Formula, Symmetry, Case, Functional, Remark, Result
β-Mn-type Al2Mo3C, -, "Nb substituting for Mo, 1 in 12", DFT (r2SCAN), "doubtful: the cells may differ in a second way, such as a distortion that only some of them made, so their differences needn't come from the stated change", average DOS within approximately ±0.4 eV of the Fermi level 0.579 states/eV per atom
W2Ta, "I4/mmm, No. 139", -, r²SCAN+SOC, -, average DOS within approximately ±0.4 eV of the Fermi level 0.433 states/eV per atom
MoNbS3Se, "P1, No. 1", "Sb substituting for Se, 1 in 6", GFN1-xTB (tight binding), doubtful: this method may have relaxed the cell to another structure than the given one, average DOS within approximately ±0.4 eV of the Fermi level 0.533 states/eV per atom
Al4Ti2Y, "I4/mmm, No. 139", -, hybrid DFT (HSE06), -, average DOS within approximately ±0.4 eV of the Fermi level 0.653 states/eV per atom
HfZrBi, Pnma, "Mg substituting for Bi, 1 in 8", DFT (PBEsol), -, average DOS within approximately ±0.4 eV of the Fermi level 0.890 states/eV per atom
Ni5Co3, "Pmm2, No. 25", -, DFT-LDA, -, average DOS within approximately ±0.4 eV of the Fermi level 1.291 states/eV per atom; electron spin polarization in an energy window around E_F -61.82 %; largest single-site spin moment (m_max) 1.638 μ_B
delta-SnAu, -, "Zr substituting for Sn, 1 in 16", DFT (PBEsol), -, average DOS within approximately ±0.4 eV of the Fermi level 0.418 states/eV per atom
NbRhCo4, F-43m, "neutral H interstitial, 24-atom cell", rev-vdW-DF2, -, average DOS within approximately ±0.4 eV of the Fermi level 1.360 states/eV per atom; electron spin polarization in an energy window around E_F -47.55 %; net spin magnetisation per cell 20.15 μ_B; largest single-site spin moment (m_max) 1.283 μ_B
AlIn2Sr2, "C2/m, No. 12", -, r²SCAN+SOC, -, average DOS within approximately ±0.4 eV of the Fermi level 0.446 states/eV per atom
Zr5Ge4, "P63/mcm, No. 193", -, vdW-DF3-opt2, -, average DOS within approximately ±0.4 eV of the Fermi level 0.536 states/eV per atom
Zn8ScMg3, "P3m1, No. 156", "neutral Mg vacancy defect (next to 4 Mg and 12 Zn), 36-atom cell", DFT (r2SCAN), -, average DOS within approximately ±0.4 eV of the Fermi level 0.344 states/eV per atom
Pd2Ti, "I4/mmm, No. 139", -, DFT (r2SCAN), -, average DOS within approximately ±0.4 eV of the Fermi level 0.597 states/eV per atom